Computed values

## Ag2Ru3Te6S [Pmn21, #31], gap: HSE06, wavelength: 365, period: 100, width: 30, height: 150
r²SCAN+rVV10, with independent particles results
real part of the film's complex refractive index at 365 nm: 3.40
film k at 365 nm: 2.64